Simulation summary

We ran r²SCAN on LuF3 [P63/m] (on the lattice of NpF3) and found that its calculated smallest direct gap is 7.604 eV.

We ran evGW0@PBEsol on V2MoO8 [Cmm2] (-1.5% uniaxial strain along [100]) and found that its calculated smallest direct gap is 2.992 eV.